Computed values

r²SCAN molecular dynamics gives the recoil ejection of O from the surface of initially clean W(110) surface with O at a coverage of 14.2 × 10¹⁴ cm⁻² (kick along the outward normal to the O atom, which has 3 O-W bonds to the surface and is outermost, 0.85 nm² cell at 0 K, one trajectory after a recoil of 7.217 eV) a normal kinetic energy of the O atom at 6.04 fs of 5.28 eV, a normal kinetic energy of the O atom at 13.99 fs of 2.23 eV, a normal kinetic energy of the O atom at 26.02 fs of 1.05 eV, a normal kinetic energy of the O atom at 43.04 fs of 0.52 eV and a normal kinetic energy of the O atom at 64.04 fs of 0.35 eV. r²SCAN molecular dynamics gives the recoil ejection of O from the surface of chlorinated rutile TiO2(110), with 2.6 terminal Cl and 2.6 bridging Cl per nm² (kick along the outward normal to the O atom, which has 2 O-Ti bonds to the surface and lies 1.26 Å below the highest atom, 1.15 nm² cell at 0 K, one trajectory after a recoil of 8.582 eV) a normal kinetic energy of the O atom at 5.53 fs of 6.39 eV, a normal kinetic energy of the O atom at 12.59 fs of 3.35 eV, a normal kinetic energy of the O atom at 22.21 fs of 1.80 eV, a normal kinetic energy of the O atom at 33.07 fs of 0.99 eV and a normal kinetic energy of the O atom at 50.27 fs of 0.55 eV.